{"compound": "aqueous cleavage of the B-N bond of B(OH)2-NHBH2 (a cluster model of boron nitride) by HF", "system": "3 additional explicit water molecules, 1 M etchant, associative mechanism", "method": "ωB97M-V/SMD//B3LYP-D4", "remark": "this method missed its lab check; in ωB97M-V/SMD it lies below a neighboring minimum, so is no barrier from that side", "G(TS3, B-N breaking) − ΣG(isolated reactants) at 25 °C [kJ/mol]": 41.0}
{"compound": "added Zn atom in a-AlN", "system": "charge q = +1, EF − E_VBM = Eg/2, mean of the per-cell minimum-energy sites", "method": "DD-PBE0 on r2SCAN geometries", "remark": "not checked against measurements; a learned potential made the glass", "solution energy relative to a free Zn atom [eV]": 0.30}